Simulation summary

According to r2SCAN+rVV10, KNiC13NF4 (P1) has a density of 2.14 g/cm³, an energy above competing phases of 166 meV/atom and a cohesive energy of 6.35 eV/atom.
At the r2SCAN+rVV10 level, BiSc3O6 (R-3) (no spin) shows a volume of 13 Å³/atom.
At the r²SCAN level, Ca2MoCu (P2/m) (remark: the magnetic order is undecided) shows a magnetic moment of 0.0 μB/atom.
At the r²SCAN level, Sr2Mg3O5 (Cmcm) shows a formation energy of -2.9 eV/atom.
At the r²SCAN level, Ba2MoSnAs4 (P1) shows a magnetic moment of 0.0 μB/atom.
According to G0W0@HSE06, V5S8 (C2/m) has a least direct gap within one spin by G0W0 from HSE06 of 1.07 eV, a splitting of the conduction edge between the spins by G0W0 from HSE06 of 0.00 eV, a band gap by G0W0 from HSE06 of 0.95 eV and a splitting of the valence edge between the spins by G0W0 from HSE06 of 0.00 eV.
At the r2SCAN+U level, Ni5GeO4(BO3)2 (C2/c) shows a largest atomic moment of 1.69 μB, a magnetisation of 0.00 T and a lead of parallel spins over the best other order of -27 meV per magnetic atom.
According to r2SCAN+rVV10, Ac2Zn3P4 (Pmn21) (no spin) has a volume of 22 Å³/atom.